* orthorhombic CsPd2P2 (Cmcm): DFT (r2SCAN) atomic volume 25.0 Å³ per atom
* monoclinic Ba4Bi4Te4S7 (C2/m): r2SCAN+rVV10 formation energy from the elements -1.18 eV/atom
* orthorhombic Ba2YGaTe5 (Cmc21): DFT (PBE) formation energy from the elements -1.32 eV/atom
* tetragonal Rb2OsO2Br4 (I4/mmm): r2SCAN+rVV10 atomic volume 28.1 Å³ per atom